First-principles data

compound	space group	case	theory	remark	result
alpha-BeO	-	(V_Be–V_O) defect complex, charge -2, atom: Be with 4 O at 1.54 to 1.71 Å, 2.6 Å from the defect	DFT-r2SCAN	leaves out electrons in basins with no nucleus	Be Bader charge q (ground state) 1.72 e; Bader charge difference Δq of Be (defective minus pristine crystal) 0.00 e
gaseous TaF4Cl	-	name: chlorotetrafluorotantalum	binary-encounter-Bethe (BEB) theory on Hartree-Fock orbitals with an ωB97M-V threshold	not checked against measurements; Hartree-Fock's electronic state may differ from DFT's	k_iz (Maxwellian, T_e = 2 eV) 3.2e-17 m³/s; k_iz (Maxwellian, T_e = 3 eV) 4.7e-16 m³/s; k_iz (Maxwellian, T_e = 5 eV) 5.1e-15 m³/s; k_iz (Maxwellian, T_e = 10 eV) 4e-14 m³/s
amorphous InGaZnO4	-	In atom (neighbours O at 2.05, 2.09, 2.24 and 2.34 Å; H at 1.75 Å; nearest metal In at 3.17 Å; 1.75 Å from the defect) at an O vacancy holding two H (charge 0; as two H on metals; the missing O was bonded to 2 In and 1 Zn; nearest metals In at 2.0 Å, In at 2.4 Å, Zn at 3.2 Å, Ga at 3.3 Å and Ga at 3.6 Å)	DFT-r2SCAN	such values missed their lab check, which had only other elements; a learned potential made the glass	¹¹⁵In quadrupolar coupling constant C_Q -440 MHz; η_Q 0.48
HBr on Si(111) terminated by one CH3 group per surface Si atom	-	adsorbed without dissociation, 0.87/nm²	rev-vdW-DF2//r2SCAN+rVV10	not checked against measurements	binding energy to the surface (negative if bound) -0.13 eV
Ru	No. 194	interstitial F atom at a prismatic edge dislocation with b = 1/3⟨11-20⟩, b = 1/3⟨11-20⟩, line direction [0001], slip plane (1-100), one defect per 8.5 Å of dislocation line	DFT-PBEsol	-	d_NN(F) at the dislocation core 2.06 Å; Loewdin partial charge of the fluorine atom at the dislocation core -0.45 e; distance from the dislocation core center to the most stable site 2.2 Å; ΔV/V (Voronoi) of its most favorable site in the clean core 10.7 %
Si (Fd-3m) substitutionally doped with 1.5×10²¹ cm⁻³ As (3.12 at.%)	-	without spin-orbit coupling, periodic arrangement of neutral dopant atoms, undoped bulk r2SCAN cell dimensions	LAK on r2SCAN geometries	not checked against measurements	M_rms·V_cell for dopant scattering of electrons (q = 1.15 Å⁻¹, states 0.13 eV from E_c) 37 eV Å³
gaseous MoCl(NCMe)2	-	name: bis(acetonitrile)chloromolybdenum	ωB97M-V//ωB97X-D3(BJ)	-	ground state multiplicity M 6
half-Heusler MgAuSn	F-43m	(111) top surface, current along [10-1], single crystal with fully diffuse surfaces	r2SCAN + a Boltzmann size-effect model	not checked against measurements; its bulk resistivity comes from a calculation that missed its lab check	square-wire resistivity at 295 K and 5 nm linewidth 33.1 micro-ohm cm; square-wire resistivity at 295 K and 10 nm linewidth 20.0 micro-ohm cm; square-wire resistivity at 295 K and 20 nm linewidth 13.4 micro-ohm cm
gas-phase reaction RhBr3 + H2 → RhHBr2 + HBr	-	-	PBE0-D3(BJ)	not checked against measurements; a ground state's spin is unsure	reaction enthalpy at 298 K 17.3 kJ mol⁻¹; reaction entropy at a temperature of 298 K and a pressure of 1 bar 35 J/(mol K)
N on O's site in amorphous In-Ga-Zn oxide (In:Ga:Zn = 5:1:6)	-	at an O site originally bonded to Ga at 1.84 Å, In at 2.06 Å, In at 2.16 Å	DFT-HSE06	a learned potential made the glass; not checked against measurements, and a related check on crystals missed; the RPA puts such levels lower in energy; one site in one model	E_c − ε(+1/-1) 0.90 eV
gaseous WF5(SH)	-	name: pentafluoro(sulfanyl)tungsten	ωB97X-D3(BJ)	-	maximum F-W-S angle 177 deg
SiClI2* → SiClI* + I* on Ru/Si-terminated RuSi(110) with the CsCl structure	-	-	optB88-vdW//rev-vdW-DF2	the same calculation in rev-vdW-DF2 missed its lab check	activation barrier relative to the adsorbed reactant 0.48 eV
ZrO2	Pca21	Mo on Zr's site	DFT-r2SCAN	-	Bader charge of the Mo atom in charge state -4 0.98 e
SiH3(NiPr2) adsorbate on β-phase Si3N4(0001) with 6.0 F and 6.0 NH per nm²	-	adsorbed without dissociation, 0.67/nm²	HSE06-D3//r2SCAN+rVV10	not checked against measurements	binding energy to the surface (negative if bound) -0.63 eV
gas-phase dissociative electron attachment e⁻ + AlH2(vinyl) → AlH(vinyl) + H⁻	-	-	CCSD(T)//ωB97X-D3(BJ)	not checked against measurements	thermochemical onset at 0 K 2.91 eV
clean (111) surface of platinum	-	one impact of a neutral 6.8 eV Xe atom, incident axis tilted 30° from the surface normal, two top-layer Pt atoms 1.91 and 0.58 Å off axis, slab T = 0 K	r2SCAN molecular dynamics	not checked against measurements; one trajectory, not a mean	number of substrate bonds left broken 0.00
monoclinic HfO2	No. 14	Au_Hf center	r2SCAN with HSE06 band edges	-	highest thermodynamically stable charge state 1 e; lowest stable charge state q -3 e
InGaZnO4 (R3m) with Sb on 25% of the Zn sites (3.1×10²¹ cm⁻³)	-	crystal with Ga and Zn in separate layers, periodic array of neutral dopants, at the undoped r2SCAN lattice, site symmetry m, no spin-orbit coupling	HSE06 on r2SCAN geometries	not checked against measurements	rigid-band E_F − E_CBM of the pure host at equal electron concentration 2.006 eV; DOS at the Fermi level in the rigid-band approximation (undoped host, same electron density) 3.2e+21 per eV per cm³
reactant complex of the gas-phase reaction Mo(cyclo[CH2CHCHCHCHCHCH])(CO)2 + HOSiH2OSiH2OH → MoH(cyclo[CH2CHCHCHCHCHCH])(OSiH2OSiH2OH)(CO)2	-	singlet; second reactant: a molecular model of a pair of neighbouring silanols; surface modeled: silica	ωB97X-D3(BJ)	-	scissile H–O bond distance 0.96 Å; H–O Mayer BO (bond cleaved in the reaction) 0.92; d(Mo–H) for the bond formed by the reaction 3.50 Å; Mayer bond order (MBO) of the Mo–H bond created during the reaction 0.00; d(Mo–O) for the bond formed by the reaction 3.58 Å; Mayer bond order (MBO) of the Mo–O bond created during the reaction 0.00
the aqueous cleavage of the Si-H bond of Si(SiH3)(NH2)(OH)-H (a cluster model of silicon with nitrogen) by HF	-	3 further explicit waters, etchant at 1 mol/L, associative path	DLPNO-CCSD(T)/CBS//B3LYP-D4 plus ωB97M-V/SMD solvation	this method missed its lab check; the change with temperature is unreliable; probably overstates the barrier, as another protonated group would leave first	decadic logarithm of the Eyring–Polanyi rate per bond in s⁻¹ at 80 °C with etchant at 1 mol dm⁻³ -3.6
hexagonal HfB2	-	geometry optimized at the r²SCAN level	r2SCAN + Boltzmann transport with a constant mean free path	this method missed its lab check	single-band carrier concentration at 295 K from the absolute value of the mean R_H 0.425 ×10²² cm⁻³; ratio of Hall mobility to mean free path (in nm) at 295 K 6.74 cm²/Vs
Mo(110)-(2×1)-O (θ = 1/2, 3-fold hollow sites)	-	surface Mo atom (bonded to 2 O and 10 Mo, and to O of the adsorbate; 1.1 Å below the adsorbate-free surface's top heavy atom) beside reacted HCOOH (split into CHO2 (on Mo) and H (on O)), at a coverage of 0.89/nm²	r2SCAN ΔSCF on r2SCAN+rVV10 geometries	other products may be lower	Mo 3d5/2 XPS peak position on a Fermi-referenced binding-energy scale calibrated with one measured line 228.33 eV; Mo 3d5/2 chemical shift referenced to the substrate's own Mo 3d5/2 line 0.43 eV; Mo 3d5/2 initial-state shift vs. the substrate line 0.52 eV; final-state term of ΔE_B(Mo 3d5/2) relative to the substrate peak -0.09 eV
gas-phase ion-pair formation e⁻ + BMe2(PH3) → BMe(PH3)⁺ (rearranged) + CH3⁻ + e⁻	-	-	PBE0-D3(BJ)//ωB97X-D3(BJ)	not checked against measurements; a structure keeps a stray imaginary mode	thermochemical onset at 0 K 9.82 eV
surface reaction CNH2_ads → NH2_ads + C_ads over Co(0001)	-	-	rev-vdW-DF2	not checked against measurements	reaction energy for separately adsorbed reactants and products 0.39 eV